formula & space group & case & method & result \\
\hline
MgZrAg & P4/nmm & - & r2SCAN meta-GGA & density of states within about 0.2 eV of the Fermi level 0.339 states/eV per atom; shear modulus (Hill average) 41.25 GPa; Young's modulus (Hill average) 104.3 GPa; elastic constant C11 111.9 GPa; elastic constant C12 59.01 GPa; elastic constant C13 57.81 GPa \\
Sr2AgAuBi2 & P-4m2 & - & GGA-PBEsol & density of states within about 0.2 eV of the Fermi level 0.094 states/eV per atom; shear modulus (Hill average) 21.01 GPa; Young's modulus (Hill average) 55.03 GPa; elastic constant C11 75.25 GPa; elastic constant C12 37.74 GPa; elastic constant C13 31.44 GPa \\
RuCu4Ag4 & I4/mmm & - & GGA-PBEsol & density of states within about 0.2 eV of the Fermi level 0.682 states/eV per atom; spin polarisation near the Fermi level -24.55 %; shear modulus (Hill average) 43.83 GPa; Young's modulus (Hill average) 119.9 GPa; elastic constant C11 251.3 GPa; elastic constant C12 79.11 GPa \\
AuGe$_{4}$CdSb$_{4}$ & No. 3 & at 3 GPa & DFT-LDA & density of states within about 0.2 eV of the Fermi level 0.417 states/eV per atom \\